formula  symmetry  system  theory  density of electronic states g(E) within roughly 0.4 eV on either side of the Fermi level [states/eV per atom]
YCu₄Zn₂  I4/mmm, No. 139  neutral Y antisite on the Cu site (Y_Cu), 28 atoms/cell  r2SCAN meta-GGA  0.377
YAlSn₂  P4/mmm, No. 123  neutral Al antisite on the Sn site (Al_Sn), 32 atoms/cell  OFR2  0.473